a regular Ge-Ge bond with added 2 F near the interface of GeO2 on Ge(001), 1.1 Å into the Ge from interface 1
functional: r2SCAN
remark: one site in one model; shallow levels aren't counted
stable charge across the gap of Ge: 0.00 e